Computed values

Within rev-vdW-DF2//r²SCAN+rVV10, the etch step (*Ge)SiCl3 + Cl(g) → *Ge• + SiCl4(g) (Cl• breaking the last Si-Ge back bond, from the Si side; once the site has reacted with 2 Cl2; Ge in place of three of the site's Si neighbours) on (2×1)-reconstructed Si(100) carrying one Cl on every dimer atom (1.18 nm² cell) (remark: not checked against measurements; includes the strain of a crowded layer; other bonds change too) is found to have an energy change on desorption of the gaseous product of 0.30 eV.

Within r²SCAN+rVV10, the etch step (*N)2SiF2 + HF(g) + NH3(g) → (*N)SiF3 + *NH + NH3(g) (HF breaking the Si-N back bond, with NH3 as the proton's relay; once the site has reacted with 1 HF; the site also has a dative bond to *NH2) on β-Si3N4(0001) with 6.0 OH and 6.0 NH per nm² (1.50 nm² cell) (remark: not checked against measurements; a better way to the gas may need less; the surface is metastable, as it has a lower form) is found to have an E_des of the gaseous product of 0.63 eV.